{"formula": "hydroxylated (101) face of α-cristobalite SiO₂ with 4.9 OH nm⁻² present as single silanols", "case": "band of the Si-O stretch of OH bonded to Si (2 modes per cell) at the reacting site before the step O-Ru(C5H5)* + H2O → O-Ru(OH)* + CpH (earlier: RuCp2 binds at O-H and loses Cp as CpH), lateral cell size 1.6 nm²", "xc": "PBEsol", "remark": "not checked against measurements", "out-of-plane IR intensity per cell [km/mol]": 96}